Simulation summary

## AgSiY(1 0 0) (Pnma), thickness t = 14.1 Å
DFT-r2SCAN results
surface energy: 1.51 J/m²

## Ag₂BaSe₂SiTe₂(1 0 0) (C2), thickness t = 7.3 Å
SevenNet-l3i5 (machine-learned potential) results
surface energy: 0.12 J/m²

## YScO3 (Pnma), (001) surface, 10.8 Å film
DFT-r2SCAN results
surface energy: 1.56 J/m²

## MoZn₃(1 1 1) (Pm-3m), thickness t = 8.8 Å
DFT-HSE06 results
remark: doubtful: it includes the strain energy of another functional's geometry
surface energy: 2.08 J/m²

## AuCu₅(1 0 0) (Cmmm), thickness t = 11.0 Å
DFT-r2SCAN results
surface energy: 1.57 J/m²

## AlMg₃Zn(1 1 0) (C2/m), thickness t = 8.3 Å
DFT (LDA) results
remark: doubtful: it includes the strain energy of another functional's geometry
surface energy: 0.82 J/m²

## silver aluminate(10-10) (P6₃/mmc), thickness t = 7.5 Å
AM05 results
remark: doubtful: it includes the strain energy of another functional's geometry
surface energy: 1.09 J/m²

## Ag₂Au₂Sr(1 0 0) (I4/mmm), thickness t = 6.2 Å
DFT-r2SCAN results
surface energy: 0.88 J/m²

## La2AgF8 (C2/m), (010) surface, 16.9 Å film
DFT-PBEsol results
surface energy: 0.38 J/m²

## Ir₂Sn₃(0 1 0) (C2/c), thickness t = 12.0 Å
PET-OMAD-S (machine-learned potential) results
surface energy: 1.17 J/m²

## AlAs₅B₂Ga₂(11-20) (R3m), thickness t = 3.7 Å
DFT (LDA) results
remark: doubtful: it includes the strain energy of another functional's geometry
surface energy: 0.58 J/m²

## NbSbTi₂(1 1 0) (P4/mmm), thickness t = 7.3 Å
TM results
remark: doubtful: it includes the strain energy of another functional's geometry
surface energy: 1.79 J/m²